Simulation summary

Task: estimate the M11 result for Ba2Ge2AsP3 (space group C2) (-1.6% [001] uniaxial strain).
Answer: theoretical smallest direct gap 5.239 eV

Q: What does MACE-MPA-0 (machine-learned potential) give for In2GaAlSb4 (space group Amm2) (biaxial ε_∥ = -0.5%, (001) plane)?
A: The volume is 32.7 Å³ per atom.

Q: What does HSE06+D3(BJ) give for Al6Te2Se3S (space group P3m1)?
A: The mean electron effective mass is 0.39 electron masses.

Q: What does r2SCAN give for MoTiCSi (space group R3m)?
A: The formation energy is -0.44 eV per atom.

Q: What does HSE06 give for Y5N3O3 (space group Pmm2)?
A: The theoretical smallest direct gap is 3.510 eV.

Task: estimate the HSE06 result for SrGeSb2O8 (space group C2/m) (remark: doubtful: it includes the strain energy of another functional's geometry).
Answer: formation energy -1.63 eV per atom

Q: What does r2SCAN+D3(BJ) give for LiYO2 (space group P4/nmm)?
A: The onset of strong absorption (10 per μm) is 5.551 eV, the reflectance at 589 nm is 10.39 %, the refractive index at 589 nm is 1.952, the extinction coefficient at 589 nm is 0.013, the refractive index at 193 nm is 2.335 and the extinction coefficient at 193 nm is 0.498.

Q: What does r2SCAN give for Zn3SnHg2S6 (space group P1)?
A: The shear modulus (Hill average) is 9.38 GPa, the Young's modulus (Hill average) is 26.71 GPa, the Poisson's ratio (Hill average) is 0.424, the longitudinal speed of sound in a polycrystal is 3.645 km/s and the transverse speed of sound in a polycrystal is 1.323 km/s.

Task: estimate the PBEsol+D3(BJ) result for CsNa2SbSe4 (space group I-42m).
Answer: hole mass (harmonic mean over directions) 1.676 m_e

Q: What does r2SCAN give for Ba3Si4 (space group Immm) (on the lattice of Ba3Ge4)?
A: The theoretical band gap is 0.00 eV.

Task: estimate the LDA result for Fe5Ir (space group P4/mmm).
Answer: net magnetic moment 1.82 μB per atom

Task: estimate the GLLB-SC result for In2CS (space group I-42d) (+4.5% uniaxial strain along [110], other dimensions held).
Answer: mean electron effective mass 0.08 electron masses

Q: What does AK13 give for ZnAc2O4 (space group I4/mmm) (biaxial ε_∥ = -1%, (001) plane)?
A: The mean electron effective mass is 0.61 electron masses.

Task: estimate the WC result for Heusler Co2MnGa (space group Fm-3m) (+1.2% biaxial strain in the (001) plane).
Answer: density of states within about 0.2 eV of the Fermi level 0.569 states/eV per atom, mean Fermi velocity 1.903 10⁵ m/s, spin polarisation near the Fermi level 74.87 % and largest spin moment on one atom 2.608 μB
As measured, unstrained Co2MnGa (L21, Fm-3m) has an ordered moment of 3 μB (for Mn).

Task: estimate the r2SCAN result for VTaSiC3 (space group P3m1) (+1% [1-100] uniaxial strain).
Answer: lattice constant c 8.133 Å, density 6.804 g/cm³, mean distance to the nearest neighbour 1.946 Å, shortest distance from Si to its first shell of neighbours 1.916 Å, longest distance from Si to its first shell of neighbours 1.941 Å and mean transverse strain -0.235 %

Q: What does PBEsol give for K3VTe4 (space group I-43m)?
A: The mean electron effective mass is 0.65 electron masses.